At the r2SCAN+rVV10 level, La₄Ir₉Si₂ (space group P3̄m1) shows a net magnetic moment μ of 0.00 μB/atom.
At the the study of doping limits (r2SCAN, against HSE06's band edges) level, BeCdGe₂P₄ (space group I4̄) shows an n-type Fermi-level pinning position below the conduction band edge of 0.16 eV and a p-type Fermi-level pinning energy above the valence-band maximum of 0.25 eV.
At the r²SCAN level, a neutral missing O atom in SrHfTeO₆ (space group P312) (O-rich) shows a formation energy of 3.45 eV.
According to r²SCAN, Au2InGe3As (space group Pmma) has a net magnetic moment μ of 0.00 μB/atom.
At the r2SCAN+rVV10 level, Ga₅AlSb₅As (space group P3m1) shows an E_f of -0.23 eV per atom.
According to r²SCAN, the (10-10) surface of Ta5CN4 (space group P-6m2) has an E_surf of 3.04 J m⁻².
At the r2SCAN+rVV10 level, Sc₂Se₃ (space group Fddd) shows an average surface energy γ_avg of the Wulff particle of 0.63 J m⁻², a fractional area of the dominant set of symmetry-equivalent faces on the Wulff polyhedron of 47 %, a flatness of the Wulff construction of 1.14, a particle elongation (Gibbs–Wulff construction) of 1.05, a sphericity of the Wulff shape of 0.85 and a formation energy of a 5-nanometer particle of -1.844 eV per atom.
At the r²SCAN level, Mo₂CoGa₃ (space group P4₁32) shows a modulus of elasticity in shear of 105 GPa and an elastic modulus (E) of 268 GPa.